Computed values

Calculations on Cu diffusion along the (11$\bar{2}$3)[1$\bar{1}$00] symmetric tilt grain boundary in hcp Ru with RPBE (remark: the same calculation in r2SCAN missed its lab check) yield a segregation energy from the energetically most favorable site in bulk ruthenium (negative if exothermic) of -0.67 eV.